Calculated properties

PET-OMat-S (machine-learned potential) gives a (100)-oriented surface of rubidium gold sulfide RbAuS2 [P4/mbm, No. 127] (15.3 Å slab) a surface energy of 0.15 J/m2.